Calculated properties

tin hydride Sn₂H, sheet, Cl substituted for the outermost H atoms by r2SCAN+rVV10 -> electron affinity 6.42 eV
zirconium titanium silicide ZrTiSi₂ (Pmn2₁, orthorhombic), (100) face, film 9.3 angstroms in thickness by DFT-PBE -> density of states within about 0.2 eV of the Fermi level 0.505 states/eV per atom